* amorphous In-Zn oxide (In:Zn = 1:5), Zn atom (bonded to 4 O; 3.47 Å from the defect) at an O vacancy holding one H (charge +1; as H on metal; the missing O was bonded to 1 In and 3 Zn; nearest metals Zn at 2.1 Å, Zn at 2.2 Å, Zn at 2.4 Å, In at 2.4 Å and Zn at 3.1 Å): r2SCAN meta-GGA (remark: such values missed their lab check; a learned potential made the glass) quadrupole coupling C_Q of ⁶⁷Zn -14.2 MHz, field-gradient asymmetry η 0.28
* amorphous In-Zn oxide (In:Zn = 5:1), Zn atom (bonded to 4 O; 3.69 Å from the defect) at an O vacancy (charge +2; the missing O was bonded to 4 In; nearest metals In at 2.4 Å, In at 2.4 Å, In at 2.5 Å, In at 2.6 Å and Zn at 3.7 Å): HSE06 on r²SCAN geometries (remark: such values missed their lab check; a learned potential made the glass; the sign means little, as η is near 1) quadrupole coupling C_Q of ⁶⁷Zn 15.8 MHz
* amorphous Ga-Zn oxide (Ga:Zn = 1:5), Zn atom (bonded to 3 O and 1 H; to 4 O without the defect; 1.72 Å from the defect) at interstitial H (charge -1; as H on metal; nearest metals Zn at 1.6 Å, Zn at 1.7 Å, Zn at 3.1 Å, Zn at 3.5 Å and Ga at 3.5 Å): LAK on r²SCAN geometries (remark: such values missed their lab check; a learned potential made the glass; usually not the lowest form at this charge; includes a lasting rearrangement of the glass) quadrupole coupling C_Q of ⁶⁷Zn 25.7 MHz
* amorphous ternary oxide containing gallium and zinc in a mole ratio of 1 to 1, Zn atom (neighbours O at 1.95, 1.99 and 2.04 Å; H at 1.64 Å; nearest metal Zn at 2.84 Å; 1.64 Å from the defect) at interstitial H (charge -1; as H on metal; nearest metals Zn at 1.6 Å, Ga at 1.8 Å, Zn at 2.4 Å, Ga at 3.0 Å and Zn at 3.1 Å): LAK on r²SCAN geometries (remark: such values missed their lab check; a learned potential made the glass; usually not the lowest form at this charge) quadrupole coupling C_Q of ⁶⁷Zn 17.2 MHz, field-gradient asymmetry η 0.28
* a-In–Ga–Zn–O with cation ratio In:Ga:Zn = 2:1:3, Zn atom (bonded to 4 O; 3.73 Å from the defect) at interstitial H (charge -1; as a hydroxyl; nearest metals Zn at 2.2 Å, In at 2.4 Å, In at 2.6 Å, Zn at 2.7 Å and Zn at 2.8 Å): HSE06 on r²SCAN geometries (remark: such values missed their lab check; a learned potential made the glass; it may ionize in a larger cell; metals trap two of the electrons, and in HSE06 such forms are almost never as stable as charge +1) quadrupole coupling C_Q of ⁶⁷Zn -26.1 MHz
* amorphous ternary oxide containing indium and zinc in a mole ratio of 1 to 2, Zn atom (bonded to 6 O; to 4 O without the defect; 2.53 Å from the defect) at interstitial H (charge +1; as a hydroxyl; nearest metals Zn at 2.3 Å, Zn at 2.4 Å, In at 2.5 Å, Zn at 2.5 Å and Zn at 2.6 Å): LAK on r²SCAN geometries (remark: such values missed their lab check; a learned potential made the glass) quadrupole coupling C_Q of ⁶⁷Zn -16.7 MHz
* amorphous ternary oxide containing indium and zinc in a mole ratio of 1 to 3, Zn atom (bonded to 4 O; 2.37 Å from the defect) (the higher in coupling of 2 such) at interstitial H (charge -1; as H on metal; nearest metals Zn at 1.6 Å, Zn at 2.4 Å, Zn at 2.4 Å, Zn at 2.7 Å and Zn at 3.2 Å): HSE06 on r²SCAN geometries (remark: such values missed their lab check; a learned potential made the glass; usually not the lowest form at this charge; includes a lasting rearrangement of the glass; the sign means little, as η is near 1) quadrupole coupling C_Q of ⁶⁷Zn 24.2 MHz
* amorphous Ga-Zn oxide (Ga:Zn = 1:2), Zn atom (bonded to 4 O; 3.72 Å from the defect) at an O vacancy holding one H (charge +1; as H on metal; the missing O was bonded to 2 Ga and 1 Zn; nearest metals Ga at 2.1 Å, Zn at 2.3 Å, Ga at 2.4 Å, Ga at 3.0 Å and Zn at 3.2 Å): HSE06 on r²SCAN geometries (remark: such values missed their lab check; a learned potential made the glass; includes a lasting rearrangement of the glass) quadrupole coupling C_Q of ⁶⁷Zn 33.0 MHz
* amorphous In-Ga-Zn oxide (In:Ga:Zn = 1:1:4), Zn atom (bonded to 4 O; 3.78 Å from the defect) at an O vacancy holding two H (charge 0; as two H on metals; the missing O was bonded to 1 In, 1 Ga and 2 Zn; nearest metals Ga at 1.8 Å, Zn at 2.1 Å, In at 2.4 Å, Zn at 2.6 Å and Ga at 3.3 Å): LAK on r²SCAN geometries (remark: such values missed their lab check; a learned potential made the glass) quadrupole coupling C_Q of ⁶⁷Zn 16.0 MHz
* a-In–Ga–Zn–O with cation ratio In:Ga:Zn = 2:3:1, Zn atom (bonded to 4 O; 3.05 Å from the defect) at an O vacancy holding two H (charge +2; as one H on metal and a hydroxyl; the missing O was bonded to 2 In and 1 Ga; nearest metals Ga at 1.8 Å, In at 2.1 Å, In at 2.5 Å, Ga at 2.9 Å and Zn at 3.1 Å): r2SCAN meta-GGA (remark: such values missed their lab check; a learned potential made the glass; the sign means little, as η is near 1) quadrupole coupling C_Q of ⁶⁷Zn -24.7 MHz, field-gradient asymmetry η 0.94
* amorphous In-Ga-Zn oxide (In:Ga:Zn = 1:1:2), Zn atom (bonded to 3 O and 1 H; to 4 O without the defect; 1.88 Å from the defect) at an O vacancy with one H 3.4 Å away (charge -1; as H on metal; the missing O was bonded to 1 Ga and 3 Zn; the metals nearest to the vacant site are Zn at 1.5 Å, Ga at 1.6 Å, Zn at 2.8 Å, Zn at 3.3 Å and Zn at 3.4 Å): LAK on r²SCAN geometries (remark: such values missed their lab check; a learned potential made the glass; metals trap two of the electrons, and in HSE06 such forms are almost never as stable as charge +1) quadrupole coupling C_Q of ⁶⁷Zn 35.1 MHz
* low-density non-crystalline InGaZnO4 (mass density 5.53 g/cm³), Zn atom (bonded to 3 O; to 4 O without the defect; 1.69 Å from the defect) at an O vacancy with one H 2.7 Å away (charge -1; as H on metal; the missing O was bonded to 2 In and 1 Zn; the metals nearest to the vacant site are Zn at 1.7 Å, In at 1.7 Å, In at 2.3 Å, Zn at 3.2 Å and In at 3.3 Å): HSE06 on r²SCAN geometries (remark: such values missed their lab check; a learned potential made the glass; metals trap two of the electrons, and in HSE06 such forms are almost never as stable as charge +1; the sign means little, as η is near 1) quadrupole coupling C_Q of ⁶⁷Zn 10.7 MHz
* a-In–Ga–Zn–O with cation ratio In:Ga:Zn = 1:4:1, Zn atom (bonded to 5 O; 2.54 Å from the defect) at interstitial H (charge +1; as a hydroxyl; nearest metals Zn at 2.5 Å, Ga at 2.6 Å, In at 2.6 Å, Ga at 2.8 Å and Ga at 2.8 Å): LAK on r²SCAN geometries (remark: such values missed their lab check; a learned potential made the glass; includes a lasting rearrangement of the glass) quadrupole coupling C_Q of ⁶⁷Zn 15.6 MHz
* amorphous In-Ga-Zn oxide (In:Ga:Zn = 1:3:6), Zn atom (bonded to 5 O; to 4 O without the defect; 3.44 Å from the defect) at an O vacancy (charge +2; the missing O was bonded to 1 In and 3 Zn; nearest metals Zn at 2.0 Å, Zn at 2.0 Å, In at 2.4 Å, Zn at 2.5 Å and Zn at 2.9 Å): LAK on r²SCAN geometries (remark: such values missed their lab check; a learned potential made the glass) quadrupole coupling C_Q of ⁶⁷Zn -17.7 MHz
* amorphous ternary oxide containing indium and zinc in a mole ratio of 1 to 1, Zn atom (bonded to 4 O at 1.91 to 2.10 Å), pristine structure from quench run 7: HSE06 on r²SCAN geometries (remark: such values missed their lab check; a learned potential made the glass) quadrupole coupling C_Q of ⁶⁷Zn 25.4 MHz
* a-In–Ga–Zn–O with cation ratio In:Ga:Zn = 1:2:1, Zn atom (neighbours O at 1.97, 1.99 and 2.08 Å; H at 1.60 Å; nearest metal Zn at 2.88 Å; 1.6 Å from the defect) at an O vacancy holding one H (charge -1; as H on metal; the missing O was bonded to 1 In and 2 Zn; nearest metals Zn at 1.7 Å, Zn at 1.9 Å, In at 2.3 Å, Ga at 3.3 Å and Ga at 3.7 Å): HSE06 on r²SCAN geometries (remark: such values missed their lab check; a learned potential made the glass; metals trap two of the electrons, and in HSE06 such forms are almost never as stable as charge +1) quadrupole coupling C_Q of ⁶⁷Zn -22.0 MHz, field-gradient asymmetry η 0.83
* a-In–Ga–Zn–O with cation ratio In:Ga:Zn = 10:1:1, Zn atom (bonded to 5 O; 2.71 Å from the defect) at interstitial H (charge +1; as a hydroxyl; nearest metals In at 2.6 Å, In at 2.6 Å, Zn at 2.7 Å, In at 2.8 Å and In at 3.3 Å): HSE06 on r²SCAN geometries (remark: such values missed their lab check; a learned potential made the glass) quadrupole coupling C_Q of ⁶⁷Zn -20.2 MHz
* amorphous ternary oxide containing indium and zinc in a mole ratio of 2 to 1, Zn atom (bonded to 4 O at 1.89 to 2.10 Å), pristine structure from quench run 6: r2SCAN meta-GGA (remark: such values missed their lab check; a learned potential made the glass) quadrupole coupling C_Q of ⁶⁷Zn -26.1 MHz, field-gradient asymmetry η 0.77
* amorphous In-Ga-Zn oxide (In:Ga:Zn = 3:2:1), Zn atom (bonded to 4 O; 3.49 Å from the defect) at interstitial H (charge +1; as a hydroxyl; nearest metals Ga at 2.4 Å, Zn at 2.5 Å, Ga at 2.8 Å, Zn at 2.9 Å and Ga at 3.1 Å): LAK on r²SCAN geometries (remark: such values missed their lab check; a learned potential made the glass) quadrupole coupling C_Q of ⁶⁷Zn -19.5 MHz
* a-In–Ga–Zn–O with cation ratio In:Ga:Zn = 3:1:1, Zn atom (bonded to 4 O at 1.89 to 2.09 Å), pristine structure from quench run 7: r2SCAN meta-GGA (remark: such values missed their lab check; a learned potential made the glass) quadrupole coupling C_Q of ⁶⁷Zn 26.6 MHz, field-gradient asymmetry η 0.83
* amorphous ternary oxide containing gallium and zinc in a mole ratio of 5 to 1, Zn atom (bonded to 4 O at 1.98 to 2.03 Å), pristine structure from quench run 3: r2SCAN meta-GGA (remark: such values missed their lab check; a learned potential made the glass) quadrupole coupling C_Q of ⁶⁷Zn 19.6 MHz, field-gradient asymmetry η 0.23
* a-In–Ga–Zn–O with cation ratio In:Ga:Zn = 5:1:6, Zn atom (neighbours O at 1.99, 2.01 and 2.12 Å; H at 1.87 Å; nearest metal Zn at 2.64 Å; 1.87 Å from the defect) at an O vacancy with one H 2.1 Å away (charge -1; as H on metal; the missing O was bonded to 2 In and 2 Zn; the metals nearest to the vacant site are In at 1.4 Å, Zn at 2.2 Å, Zn at 2.6 Å, Zn at 2.7 Å and In at 2.7 Å): LAK on r²SCAN geometries (remark: such values missed their lab check; a learned potential made the glass; the structure isn't a minimum in HSE06; it may ionize in a larger cell; metals trap two of the electrons, and in HSE06 such forms are almost never as stable as charge +1) quadrupole coupling C_Q of ⁶⁷Zn -18.3 MHz, field-gradient asymmetry η 0.38
* a-In–Ga–Zn–O with cation ratio In:Ga:Zn = 5:1:3, Zn atom (bonded to 4 O; 3.48 Å from the defect) at interstitial H (charge -1; as a hydroxyl; nearest metals In at 2.5 Å, In at 2.5 Å, Zn at 2.5 Å, In at 2.6 Å and In at 2.7 Å): LAK on r²SCAN geometries (remark: such values missed their lab check; a learned potential made the glass; it may ionize in a larger cell; metals trap two of the electrons, and in HSE06 such forms are almost never as stable as charge +1; includes a lasting rearrangement of the glass; the sign means little, as η is near 1) quadrupole coupling C_Q of ⁶⁷Zn -20.5 MHz
* a-In–Ga–Zn–O with cation ratio In:Ga:Zn = 1:3:2, Zn atom (bonded to 4 O; 3.95 Å from the defect) at an O vacancy (charge 0; the missing O was bonded to 1 In, 2 Ga and 1 Zn; nearest metals In at 1.6 Å, Ga at 2.0 Å, Zn at 2.1 Å, Ga at 2.2 Å and Zn at 3.6 Å): LAK on r²SCAN geometries (remark: such values missed their lab check; a learned potential made the glass) quadrupole coupling C_Q of ⁶⁷Zn 41.3 MHz
* amorphous In-Ga-Zn oxide (In:Ga:Zn = 3:1:2), Zn atom (bonded to 4 O; 2.64 Å from the defect) at interstitial H (charge -1; as a hydroxyl; nearest metals Zn at 2.6 Å, In at 2.8 Å, Ga at 2.8 Å, In at 2.8 Å and Zn at 2.9 Å): HSE06 on r²SCAN geometries (remark: such values missed their lab check; a learned potential made the glass; it may ionize in a larger cell; metals trap two of the electrons, and in HSE06 such forms are almost never as stable as charge +1) quadrupole coupling C_Q of ⁶⁷Zn -29.3 MHz